1. Ti<sub>2</sub>ZrHfSi<sub>4</sub> (Pmmm), at p = 20 GPa: vdW-DF density of states within about 0.2 eV of the Fermi level 0.494 states/eV per atom
2. CrAlHfN3 (I4mm): GGA-PBEsol density 8.614 g/cm³, mean distance to the nearest neighbour 2.031 Å, lattice constant a 3.020 Å, lattice constant c 12.66 Å, mean distance from the Al site to its 6 nearest neighbours 2.092 Å
3. Ga<sub>3</sub>In<sub>5</sub> (C2/m): SevenNet-0 (machine-learned potential) (remark: doubtful) energy of formation 0.05 eV per atom
4. Al<sub>2</sub>NiRh (P4/mmm): GGA-PBEsol lowest optical phonon at the zone centre (negative if imaginary) 154.4 cm⁻¹
5. MnTl<sub>2</sub>SiO<sub>5</sub> (P4/nmm): PBE+U volume 14.6 Å³ per atom
6. AlTc<sub>2</sub> (I4/mmm), -2.25% strain along the [001] axis, no transverse cell relaxation: GGA-PBEsol mean distance to the nearest neighbour 2.583 Å, shortest distance from Tc to its first shell of neighbours 2.571 Å, longest distance from Tc to its first shell of neighbours 3.127 Å
7. ScBP<sub>2</sub> (P3m1): LDA (remark: doubtful: it includes the strain energy of another functional's geometry) energy of formation -0.49 eV per atom
8. Co4HfTaSi4 (Cmmm): PET-OMat-S (machine-learned potential) lowest optical phonon at the zone centre (negative if imaginary) 53.38 cm⁻¹
9. β-quartz SiO<sub>2</sub>, uniaxially strained by +1% along [0001]: GGA-PBEsol (remark: doubtful) hole mass (harmonic mean over directions) 2.624 m_e
10. cubic Ag<sub>2</sub>O, -1.5% biaxial strain parallel to (001), zero out-of-plane strain: HSE calculated smallest direct gap 1.284 eV [lab value: unstrained Ag2O (Pn-3m): band gap = 1.2 eV (approximate value)]
11. In<sub>7</sub>Ni<sub>2</sub>Lu<sub>2</sub>Ca (R-3m): GGA-PBE largest spin moment on one atom 0.000 μB
12. MoNbTaP<sub>3</sub> (Amm2): r2SCAN+rVV10 calculated band gap 0.00 eV
13. Ga<sub>3</sub>InP<sub>4</sub> (P3m1): GW (G0W0 from PBE) calculated band gap 1.63 eV
14. Co<sub>2</sub>FeLi<sub>3</sub>O<sub>6</sub> (C2/m): PBE+U energy of formation -1.83 eV per atom
15. Al<sub>4</sub>PSbAs<sub>2</sub> (I-4), +2.4% biaxial strain parallel to (001), zero out-of-plane strain: GGA-PBEsol (remark: doubtful) static permittivity 12.5
16. spinel Ge<sub>3</sub>N<sub>4</sub>, +2% biaxial strain parallel to (111), zero out-of-plane strain: LDA energy relative to the unstrained cell 14.26 meV/atom, mean in-plane stress, positive in tension 12.01 GPa